Simulation summary

| compound | system | functional | remark | C_Q (e²qQ/h) of ⁶⁷Zn [MHz] |
|---|---|---|---|---|
| amorphous InGaZnO4 generated with a cooling rate of 270 K/ps | Zn atom (bonded to 4 O; 2.51 Å from the defect) at interstitial H (charge -1; as a hydroxyl; nearest metals Zn at 2.4 Å, Zn at 2.5 Å, Ga at 2.5 Å, Zn at 2.9 Å and Zn at 3.1 Å) | HSE06 on r²SCAN geometries | such values missed their lab check; a learned potential made the glass; metals trap two of the electrons, and in HSE06 such forms are almost never as stable as charge +1 | 20.8 |